According to r2SCAN with semicore states, an O atom (bonded to 2 In, 1 Ga and 1 Zn at 1.87 to 2.29 Å) in melt-quenched amorphous InGaZnO4 (quench rate 3 K/ps) (pristine structure from quench run 8) (remark: such values missed their lab check; a learned potential made the glass) has an electric quadrupole coupling constant C_Q of the O-17 nucleus of -2.12 MHz. According to PBE0-D3(BJ)//ωB97X-D3(BJ), gaseous FeS2 (name: iron disulfide) (remark: not checked against measurements) has a VDE (anion) of 3.56 eV. According to rev-vdW-DF2, the band of the antisymmetric C-H stretch of CH3 bonded to Si (mixed with the antisymmetric C-H stretch of CH3 bonded to N; 5 modes per cell) at the reacting site after the step O-H* + SiMe2(NMe2)2 → O-SiMe2(NMe2)* + HNMe2 on hydroxylated (-111)-oriented monoclinic HfO2 surface with 2.3 × 10¹⁴ terminal and 2.3 × 10¹⁴ bridging OH per cm² (1.3 nm² per periodic cell) (remark: the product may have lower forms) has an average length of the bonds undergoing the stretching vibration of 1.103 Å. At the r2SCAN+rVV10//rev-vdW-DF2 level, the reaction SiCl3CH2CHCH2* → CH2CHCH2* + SiCl3* on Ni-terminated δ-Ni2Si(100) (axes b < a < c) (remark: not checked against measurements) shows an energy change of the surface reaction, each species adsorbed on its own of -0.70 eV. According to rev-vdW-DF2//r2SCAN+rVV10, the reaction Ga(CH3CN)* + 3 F* → Ga vacancy + GaF3(CH3CN)(g) at a top Ga atom (originally bonded to 3 F and 2 O) on fluorinated β-Ga2O3(010) with 11.6 F/nm² (1.37 nm² slab cell) (remark: not checked against measurements; the surface is metastable, as it has a lower form) has an etch product desorption energy of 4.23 eV. According to r²SCAN, C in an interstitial position in Nb in #229 (remark: not checked against measurements) has a formation energy above that of the most favorable C site of 0.00 eV. According to ωB97X-D3(BJ), gaseous Ir(cyclo[CH2CHCHCHCHCH])(MeCp) has a μ_tot of 1.34 D. At the r2SCAN-D4//ωB97X-D3(BJ) level, the gas-phase dissociative ionization e⁻ + ZrOI → ZrI + O⁺ + 2 e⁻ (remark: not checked against measurements; a ground state's spin is unsure) shows an Eth (thermochemical, 0 K) of 21.51 eV. According to r²SCAN, interstitial H in amorphous In-Ga-O with an In/Ga atomic ratio of 1/1 (structure 3, 180 atoms per cell) (remark: a learned potential made the glass; not checked against measurements) has an arithmetic mean of the energies at all O sites, relative to the lowest-energy form found, at charge +1 of 0.98 eV and a standard deviation of the energy over all O sites, charge +1 of 0.37 eV. According to HSE, a vacant N site in beta-Si3N4 (minimum-energy configuration at every charge state) (remark: not checked against measurements) has a min eig(Pij), elastic dipole tensor, q = -1, EF − E_VBM = 0 (positive for expansion) of -17.3 eV, a median eigenvalue of Pij for q = -1 and EF = Ev (positive = lattice expansion) of -6.8 eV and a largest principal elastic dipole component, q = -1, Fermi level referenced to and set at the VBM (positive sign for lattice dilation) of 12.2 eV. According to transition-state theory on r2SCAN+rVV10, the etch step (*Si)SiHCl2 + HCl(g) → *SiH + SiHCl3(g) (HCl breaking the last Si-Si back bond) on Si(111), with one H on each top Si atom (1.15 nm² cell) (remark: this method missed its lab check on barriers) has a common logarithm of the rate in s⁻¹ per empty site for crossing the barrier from the gas at 1 Torr and 25 °C of -19.6, a common logarithm of the rate in s⁻¹ per empty site for crossing the barrier from the gas at 1 Torr and 250 °C of -10.1, a common logarithm of the rate in s⁻¹ per empty site for crossing the barrier from the gas at 1 Torr and 600 °C of -4.9, a common logarithm of the rate coefficient in s⁻¹ for crossing the barrier from the adsorbed state at 25 °C of -13.7 and a common logarithm of the rate coefficient in s⁻¹ for crossing the barrier from the adsorbed state at 250 °C of -3.0. According to RPBE//r2SCAN+rVV10, the reaction C2H5* → C2H5(g) (desorption of a radical) at a surface As adatom on otherwise clean GaAs(111)B-2×2 (a neighbouring As bears nothing, 1.66 nm² cell) (remark: not checked against measurements) has an E_desorption of 0.44 eV.